Calculated properties

Calculations on Cu2CdO4 (space group I41/a) with DFT (r2SCAN) yield an E_f of -0.87 eV per atom.
Calculations on ordered CsI1.5Br0.5 (space group Cm) with DFT (r2SCAN) yield an E_f of -1.43 eV per atom.